At the DFT-r2SCAN level, Ni$_{5}$SbAs in P4/mmm, tetragonal shows a bulk modulus B of 179 GPa.

At the DFT-r2SCAN level, 6H-Ba$_{3}$LuIr$_{2}$O$_{9}$ shows a bulk modulus B of 137 GPa.

According to DFT-r2SCAN, Ba$_{3}$SrNi in Pm-3m, cubic has a bulk modulus B of 14 GPa.

According to DFT-r2SCAN, Ni$_{2}$AuZn$_{3}$ in P4/mmm, tetragonal has a bulk modulus B of 153 GPa.

According to r2SCAN+U, Sr4NiRuO8 in Cmmm has a bulk modulus B of 127 GPa.

At the DFT-r2SCAN level, ScMgPd$_{2}$ in P4/mmm, tetragonal shows a bulk modulus B of 109 GPa.

According to DFT-r2SCAN, Ti2TaMo3 in Cmmm has a bulk modulus B of 197 GPa.

According to DFT-r2SCAN, Ca$_{2}$MgCu$_{3}$Sn$_{4}$ in P-4m2, tetragonal has a bulk modulus B of 64 GPa.